{"compound": "mullite-type Bi₂Fe₄O₉", "system": "lattice parameters and atomic positions from r2SCAN+U", "lab value": "Bi2Fe4O9 (Pbam): smallest direct gap 2.8 eV (film, optical)", "method": "r2SCANh", "calculated direct gap Eg^dir [eV]": 3.02}
{"compound": "mercury(I) chloride (HgCl)", "space_group": "I4/mmm, #139", "system": "structure relaxed with r2SCAN+rVV10", "method": "B3LYP", "calculated direct gap Eg^dir [eV]": 4.21}